Calculated properties

compound  symmetry  functional  magnetization M [Bohr magnetons per atom]
V3PN  Cmcm  PBEsol  0.00